4H-SiC (P6₃mc, hexagonal), (C_Si–Cl_C) defect complex, C on h and Si on k, m = 1 μB at charge +2, m = 0 μB at charge +1, q = +2 in a metastable configuration; HISS + one-dimensional multiphonon theory with HSE06 coupling (remark: such values missed their lab check badly, and real capture can be far faster); direct multiphonon hole capture cross-section at room temperature, charge state +1 1.3e-23 cm²
wurtzite GaN (P63mc), Be on Ga's site next to F on N's site, net spin 1 μB at charge 0 and 0 μB at charge -1; HISS + one-dimensional multiphonon theory with HSE06 coupling (remark: one charge is never the lowest (negative U); from an extrapolated curve; other routes probably dominate; such values missed their lab check badly, and real capture can be far faster); direct multiphonon hole capture cross-section at room temperature, charge state -1 5e-23 cm²
m-HfO₂, (Nb_Hf–Si_Hf) defect complex, total magnetization (μB): 2 for q = -1, 1 for q = -2, metastable minimum for q = -2; r²SCAN + one-dimensional multiphonon theory with HSE06 coupling (remark: from an extrapolated curve; such values missed their lab check badly, and real capture can be far faster); electron capture cross-section σ_n at room temperature via direct multiphonon emission, defect charge q = -1 before capture 9.9e-19 cm²
AlN, (Zn_Al–V_N) defect complex, net magnetization 0 μB (q = 0), 1 μB (q = -1); DD-r²SCAN + one-dimensional multiphonon theory with HSE06 coupling (remark: from an extrapolated curve; such values missed their lab check badly, and real capture can be far faster); electron capture cross-section σ_n at room temperature via direct multiphonon emission, defect charge q = 0 before capture 5.5e-16 cm²
corundum (Al₂O₃), As_Al, net magnetization 0 μB (q = +2), 1 μB (q = +1); r²SCAN + one-dimensional multiphonon theory with HSE06 coupling (remark: one charge is never the lowest (negative U); from an extrapolated curve; other routes probably dominate; such values missed their lab check badly, and real capture can be far faster); electron capture cross-section σ_n at room temperature via direct multiphonon emission, defect charge q = +2 before capture 6.7e-17 cm²